First-principles data

Crystal & Symmetry & System & Functional & Result \\
\hline
AgTl3As2Se2 & P-4m2 & on the lattice of AgIn3As2Se2 & r²SCAN & mean distance to the nearest neighbour 2.626 Å; mean distance from the Tl site to its 4 nearest neighbours 2.658 Å \\
Lu4N2S2Se & C2/m & keeping the Y4N2S2Se lattice & HSE & mean distance to the nearest neighbour 2.354 Å; mean distance from the Lu site to its first shell of neighbours 2.232 Å \\
BaBiO2Br & I4mm & on the lattice of BaBiO2I & r²SCAN & mean distance to the nearest neighbour 2.574 Å; mean distance from the Br site to its 20 nearest neighbours 4.005 Å \\
Mg6SSe2Te3 & Pm & biaxially strained by +2.4% in the (100) plane, cell otherwise fixed & r²SCAN & mean distance to the nearest neighbour 2.632 Å; shortest distance from S to its first shell of neighbours 2.528 Å; longest distance from S to its first shell of neighbours 2.584 Å \\